Compound	System	Method	Remark	Isotropic ⁶⁹Ga hyperfine coupling a [MHz]	Axial ⁶⁹Ga hyperfine coupling b (A∥ = a + 2b) [MHz]
wurtzite GaN	pair made of a nitrogen interstitial and an iron atom occupying a gallium lattice site (Nᵢ–Fe_Ga), charge +1, spin 5/2, about C1 symmetry, nucleus: Ga with 4 N at 1.93 to 1.96 Å, 3.17 Å from the atom with the most spin	PBEsol on HSE06 geometries	a state with opposed spins is lower; not HSE06's ground state; the isotropic part lacks core polarization	8.52	1.13